Computed values

Calculations on a Ga atom (with a share of the trapped electrons; neighbours O at 1.85, 1.87 and 1.92 Å; nearest metal In at 2.68 Å; 1.71 Å from the defect) at an O vacancy (charge 0; the missing O was bonded to 2 In and 2 Ga; nearest metals In at 1.7 Å, Ga at 1.7 Å, In at 2.1 Å, Ga at 2.9 Å and Ga at 3.6 Å) in amorphous In-Ga mixed oxide with a molar In-to-Ga ratio of 2:1 with r²SCAN (remark: such values missed their lab check; a learned potential made the glass; includes a lasting rearrangement of the glass; the sign means little, as η is near 1) yield a ⁷¹Ga quadrupole coupling C_Q (eQV_zz/h) of 13.5 MHz and a η (EFG) of 0.87.